* clean Ir(111), surface Ir atom (bonded to H and 9 Ir, and to 2 B of the adsorbate; 0.2 Å above the adsorbate-free surface's top heavy atom) beside reacted B2H6 (split into B2H3 (on Ir) and 3 × H (on Ir)), surface concentration Γ = 0.98 nm⁻²: RPBE ΔSCF on r2SCAN+rVV10 geometries (remark: its lab check passed, but had no case like this; other products may be lower) Fermi-referenced Ir 4f7/2 XPS binding energy calibrated to a single measured peak 60.79 eV, iridium 4f7/2 core-electron binding energy shift (ΔCEBE) from the same level in the substrate -0.01 eV